- substitutional Co at a site 2.1 Å below the Ru(0001) surface: rev-vdW-DF2 (remark: this method missed its lab check on pure metals; its moment differs between functionals, so its structure may too) Co-for-Ru replacement energy (reference states: ferromagnetic solid for Co, elemental solid for Ru) 0.41 eV
- one copper atom incorporated on the molybdenum sublattice of Mo<sub>3</sub>Si at 4.1 Å below the silicon-terminated (110) face: rev-vdW-DF2 (remark: this method missed its lab check on pure metals) Cu-for-Mo substitution energy vs. solid copper and molybdenum 1.73 eV
- substitutional Pt at the Ni site 0.3 Å below the Ni/Si-terminated NiSi(111) surface, b < a < c setting: BEEF-vdW on rescaled rev-vdW-DF2 geometries (remark: the same calculation in rev-vdW-DF2 missed its lab check on pure metals) Pt-on-Ni substitutional formation energy E<sub>form</sub> with chemical potentials from the elemental solids (Ni ferromagnetic) -0.65 eV, E<sub>seg</sub> (vs. equivalent site 4.0 Å deep, negative when this site is preferred) -0.52 eV
- substitutional tungsten on an ruthenium site in a-Ru<sub>37</sub>Ta<sub>37</sub>N<sub>26</sub>, site average: PBEsol on r2SCAN geometries (remark: not checked against measurements; a learned potential made the glass; only 2 sites gave a value) E<sub>sub</sub> (vs. bulk W and bulk Ru) 0.59 eV
- Si-terminated NiSi<sub>2</sub>(111) surface with one Si atom at 4.6 Å depth replaced by Cl: r2SCAN+rVV10 on rescaled rev-vdW-DF2 geometries (remark: the same calculation in rev-vdW-DF2 missed its lab check on pure metals) substitution energy ΔE<sub>sub</sub> (Cl source: HCl gas minus 0.5 H<sub>2</sub>, Si sink: solid Si) 3.49 eV
- Mg substituting for one Co atom at a depth of 4.1 Å in Al/Co-terminated CoAl(110): rev-vdW-DF2 (remark: this method missed its lab check on pure metals) Mg-on-Co substitutional formation energy E<sub>form</sub> with chemical potentials from the elemental solids (Co ferromagnetic) 2.41 eV
- substitutional aluminum on an tungsten site in a-W<sub>4</sub>N, site average: PBEsol on r2SCAN geometries (remark: not checked against measurements; a learned potential made the glass) E<sub>sub</sub> (vs. bulk Al and bulk W) -0.44 eV
- single P-for-Mo substitution 3.1 Å under the terminating Si plane of tetragonal MoSi<sub>2</sub>(112): r2SCAN+rVV10 on rescaled rev-vdW-DF2 geometries (remark: the same calculation in rev-vdW-DF2 missed its lab check on pure metals; metastable, as a structure with a displaced host atom lies lower) substitution energy of P for Mo (P referenced to gas-phase PH<sub>3</sub> minus 3/2 H<sub>2</sub>, Mo to solid Mo) 4.09 eV, E<sub>seg</sub> (vs. equivalent site 5.0 Å deep, negative when this site is preferred) -0.93 eV
- one Ga dopant at a first-layer Pt lattice site of the Pt(111) slab: BEEF-vdW on rescaled rev-vdW-DF2 geometries (remark: the same calculation in rev-vdW-DF2 missed its lab check on pure metals) substitution energy of Ga for Pt (Ga referenced to gas-phase GaH<sub>3</sub> minus 3/2 H<sub>2</sub>, Pt to solid Pt) -3.11 eV, E<sub>seg</sub> (vs. equivalent site 4.6 Å deep, negative when this site is preferred) -0.07 eV
- As in place of one Al atom 2.2 Å below the Al/Rh-terminated RhAl(110) surface: RPBE on rescaled rev-vdW-DF2 geometries (remark: the same calculation in rev-vdW-DF2 missed its lab check on pure metals) substitution energy of As for Al (As referenced to gas-phase AsH<sub>3</sub> minus 3/2 H<sub>2</sub>, Al to solid Al) 1.71 eV, E<sub>seg</sub> (vs. equivalent site 4.3 Å deep, negative when this site is preferred) -0.52 eV
- substitutional cobalt impurity on a host site 4.6 Å below the stepped (211) face of iridium: RPBE on rescaled rev-vdW-DF2 geometries (remark: the same calculation in rev-vdW-DF2 missed its lab check on pure metals) Co-for-Ir replacement energy (reference states: ferromagnetic solid for Co, elemental solid for Ir) 0.11 eV
- Br in place of one Si atom in the top plane of the Si-terminated C54-TiSi2(111) surface, axes a < b < c, Br relaxes off the site: rev-vdW-DF2 (remark: this method missed its lab check on pure metals; the clean surface is partly reconstructed) substitution energy ΔE<sub>sub</sub> (Br source: HBr gas minus 0.5 H<sub>2</sub>, Si sink: solid Si) -1.40 eV, E<sub>seg</sub> (vs. equivalent site 4.4 Å deep, negative when this site is preferred) -3.43 eV